{"formula": "nitratine (NaNO3)", "case": "(0001) biaxial strain, ε = -2.4%", "xc": "DFT-PBEsol", "static dielectric constant": 5.9, "experiment": "unstrained NaNO3 (R-3c): static permittivity 6.85 (292 K, at 200 kHz)"}
{"formula": "Sc3InN4", "sg": "P21/m", "case": "-0.75% uniaxial strain along [100]", "xc": "DFT-r2SCAN", "hole mass (harmonic mean over directions) [m_e]": 0.546, "energy relative to the unstrained cell [meV/atom]": 0.799, "uniaxial stress, positive in tension [GPa]": -2.643}
{"formula": "Ta3Ag", "sg": "P2/m", "xc": "DFT-PBEsol", "density of states within about 0.2 eV of the Fermi level [states/eV per atom]": 0.880, "mean Fermi velocity [10⁵ m/s]": 3.695}
{"formula": "Pb2TiCrO6", "sg": "P4/mmm", "xc": "PBE+U", "density of states within about 0.2 eV of the Fermi level [states/eV per atom]": 0.362, "spin polarisation near the Fermi level [%]": 77.74, "largest spin moment on one atom [μB]": 2.610}
{"formula": "NiCl2", "case": "nanosheet", "xc": "DFT-PBEsol", "electron affinity [eV]": 5.39}
{"formula": "ZrSn3S4Se4", "sg": "P3m1", "case": "(0001) biaxial strain, ε = +2.4%", "xc": "HSEsol", "computed band gap [eV]": 0.99}
{"formula": "Cd5Se2Te3", "sg": "I-4m2", "case": "strained +3.6% in shear between [110] and [001]", "xc": "DFT-PBEsol", "energy relative to the unstrained cell [meV/atom]": 2.571, "shear stress [GPa]": 0.723}
{"formula": "YAlN2", "sg": "P4/mmm", "xc": "LAK", "mean electron effective mass [m_e]": 0.13}
{"formula": "hcp Ir", "sg": "P63/mmc", "xc": "GFN1-xTB (tight binding)", "remark": "without LO-TO splitting", "highest zone-center phonon frequency [cm-1]": 108}
{"formula": "Ba2BiPbS6", "sg": "C2/m", "xc": "DFT-PBEsol", "density of states within about 0.2 eV of the Fermi level [states/eV per atom]": 0.560}
{"formula": "AuAg9InBi", "sg": "Pm", "xc": "MACE-MPA-0 (machine-learned potential)", "lowest optical phonon at the zone centre (negative if imaginary) [cm⁻¹]": 35.86}
{"formula": "WReS2Se2", "sg": "P3m1", "xc": "vdW-DF-cx", "density of states within about 0.2 eV of the Fermi level [states/eV per atom]": 0.495}
{"formula": "rock-salt CaO", "xc": "DFT-PBE", "bulk modulus [GPa]": 106, "experiment": "bulk modulus 113 GPa (lime, 298 K)"}
{"formula": "Co5NiSi3", "sg": "Amm2", "xc": "MACE-MPA-0 (machine-learned potential)", "formation energy [eV/atom]": -0.38}
{"formula": "InGa3Al2N6", "sg": "P3m1", "xc": "SevenNet-0 (machine-learned potential)", "formation energy [eV/atom]": -0.68}
{"formula": "PtPd3Ge2Si2", "sg": "Pm", "case": "under 4 GPa pressure", "xc": "DFT-r2SCAN", "density of states within about 0.2 eV of the Fermi level [states/eV per atom]": 0.226}